{"compound": "monoclinic Bi1 S4 Tl2 Y1", "space_group": "No. 10", "system": "on the lattice of K2YBiS4", "method": "r2SCAN", "mean distance to the nearest neighbour [Å]": 2.883, "mean distance from the Tl site to its 6 nearest neighbours [Å]": 3.206}